Calculated properties

Calculations on BrClH$_2$O$_2$Sr$_2$ (P3m1) with DD-RSH-CAM yield a median optical transition energy of 12.84 eV.
With HSE06 hybrid DFT, we obtain for LiMg$_2$Y (P4/mmm) (1/1 SL) a bulk modulus of 33 GPa.
With HSE06 hybrid DFT, we obtain for BaLa2Fe (R3m) a computed energy band gap of 0.00 eV.
With PBEsol+DMFT, we obtain for Br$_2$MoP$_2$W (P3m1) a highest long-lived on-site d-electron moment in the paramagnetic (PM) phase of 0.056 μ_B, an instantaneous d-shell moment (maximum over sites) of 1.719 μ_B and a quasiparticle mass enhancement of 1.044.
Calculations on AsGeMgSb (I2$_1$2$_1$2$_1$) (3/3 SL) with DFT (PBEsol) yield an enthalpy of formation of -0.12 eV per atom.
Calculations on germanium disulfide (I$\bar{4}$2d) with r2SCAN meta-GGA yield a lattice parameter a of 5.660 Å, a unit-cell parameter c of 9.030 Å, a ρ of 3.140 g/cc, a ⟨d$_{NN}$⟩ of 2.227 Å and a mean separation ⟨d⟩ between germanium and its 4 closest neighbors of 2.227 Å. As measured, it has a = 5.48, c = 9.14 Å (II). As measured, GeS2 (orthorhombic, Fdd2) has a density of 2.94 g/cm³ (single crystal).
With PET-OMat-S (machine-learned potential), we obtain for CoPt$_4$Rh (Cmmm) (1/1 SL) an atomic volume of 14.7 Å^3/atom.
Calculations on tin monosulfide (P2$_1$/m) with r2SCAN+rVV10 yield a mean separation ⟨d⟩ between sulfur and its 5 closest neighbors of 2.890 Å.
Calculations on AlCu$_2$GaO$_4$ (P$\bar{6}$m2) (2/2 SL) with MACE-MPA-0 (machine-learned potential) yield an enthalpy of formation of -1.83 eV per atom.
With PET-MAD-S 1.6+D3(BJ) (machine-learned potential), we obtain for AlAsHRb (R3m) an isotropic shear modulus μ (Hill approximation) of 26.55 GPa, a VRH Young's modulus of 64.45 GPa, a single-crystal elastic constant C11 of 82.84 GPa, a single-crystal elastic constant C12 of 27.09 GPa, a single-crystal elastic constant C13 of 15.49 GPa and a single-crystal elastic constant C33 of 61.81 GPa.
With EV93, we obtain for MnAl2Ge (P63/mmc) a computed energy band gap of 0.00 eV.
With DFT (PBEsol), we obtain for germanium dioxide (I4$_1$/amd) an ε$_s$ of 11.7. In the lab, GeO2 (phase not stated) shows a static permittivity of 7.44 (in the basal plane, 298 K, infrared).
Calculations on MgYCuP2 (P3m1) with DFT (PBEsol) yield an isotropic shear modulus μ (Hill approximation) of 50.31 GPa, a VRH Young's modulus of 125.4 GPa, a single-crystal elastic constant C11 of 176.6 GPa, a single-crystal elastic constant C12 of 51.95 GPa, a single-crystal elastic constant C13 of 52.34 GPa and a single-crystal elastic constant C33 of 100.9 GPa.
Calculations on ordered Mg$_{0.5}$Zn$_{0.5}$O (P4/mmm) (3/3 SL) with PET-OMat-S (machine-learned potential) yield an isotropic shear modulus μ (Hill approximation) of 82.75 GPa, a VRH Young's modulus of 210.9 GPa, a Poisson's ratio from the Hill-averaged bulk and shear moduli of 0.274, a v$_L$ (polycrystal) of 7.237 km/s, a polycrystalline shear wave velocity of 4.035 km/s and a θ$_D$ from the mean sound velocity of 622.1 K.
Calculations on delafossite AgAlO2 (R-3m) with HSE06 hybrid DFT yield an electron effective mass m* of 0.51 mₑ.
With r2SCAN+rVV10, we obtain for CsNiSe$_2$Tl (Imm2) an atomic volume of 28.2 Å^3/atom.